Computed values

Compound & Symmetry & Theory & Result \\
\hline
Cr$_{2}$O$_{7}$Sr$_{2}$ & C2/m & r²SCAN+U & Curie-Weiss temperature θ$_{CW}$ 281 K \\
Al$_{3}$Au$_{4}$Y$_{2}$Zn & P$\bar{4}$m2 & r²SCAN & CIE L* 78; a* (CIELAB colour) 8; b* value 14; colour coordinate C* (CIELAB) 16 \\